First-principles data

Calculations on YCuAg3Zn2 (Fmm2) with AM05 (remark: doubtful: it includes the strain energy of another functional's geometry) yield a formation energy referenced to the I4/mmm phases of YCu4Zn2 and YAg4Zn2 of 13.86 meV/atom.